Calculated properties

Formula, Symmetry, Case, Method, Partial atomic volume of the most easily extracted lithium atom [Å3], Change in total magnetic moment of the cell on removing one Li atom [μB]
antifluorite lithium selenide, Fm-3m, element: Li, r2SCAN, 0.7, 0.00